First-principles data

Crystal; Space group; Case; Functional; Remark; Result
a-InGaZnO₄; -; "In atom (neighbours O at 2.14, 2.15, 2.16, 2.17, 2.23 and 2.35 Å; nearest metal In at 2.96 Å; 5.13 Å from the defect) at an O vacancy (charge +1; the missing O was bonded to 1 In, 1 Ga and 2 Zn; nearest metals Ga at 1.9 Å, Zn at 2.2 Å, Zn at 2.3 Å, In at 2.5 Å and Zn at 3.3 Å)"; r2SCAN; "not checked against measurements; a learned potential made the glass; it may ionize in a larger cell; this method's Ga and In couplings were 30 to 70% too small in two measured radicals; the isotropic part lacks core polarization; this form is never the stable one in HSE06"; "Fermi contact term for ¹¹⁵In 152 MHz; weakest principal hyperfine coupling to the indium-115 nucleus 150 MHz; ¹¹⁵In A-tensor principal value (middle by absolute value) 150 MHz; ¹¹⁵In A-tensor principal value (largest by absolute value) 157 MHz"
quartz (SiO₂); P3₂21; substitutional iron on the silicon site (Fe_Si), lowest-energy configuration for each charge state; DD-r2SCAN; "the supercell may bias an open shell's anisotropy; not checked against measurements"; "sensitivity of the defect formation energy to biaxial tensile strain in the (001) plane, charge state -1, electron chemical potential at the VBM -70 meV/%; strain derivative of the defect formation energy for uniaxial stress along [100] (tensile strain positive), charge state -1, EF at the VBM, minimum over defect orientations -44 meV/%; upper limit over orientations of the formation energy vs. tensile strain slope, uniaxial stress along [100], charge -1, Fermi energy at the valence band edge -2 meV/%"